Computed values

Formula; System; Functional; Remark; Result
S at the Σ5 (210)[001] symmetric tilt grain boundary in fcc Cu; one solute atom per 0.86 nm²; PBEsol; only its sign in r2SCAN was checked against measurements; Rice-Wang change in the work of separation per solute atom (negative if embrittling) (solute left where the cleavage finds it) -1.13 eV
Si-doped Σ3 (111)[1-10] symmetric tilt grain boundary in bcc Mo; one solute atom per 0.69 nm²; RPBE; only its sign in r2SCAN was checked against measurements; Rice-Wang change in the work of separation per solute atom (negative if embrittling) (solute at its most stable site on either fracture surface) -0.25 eV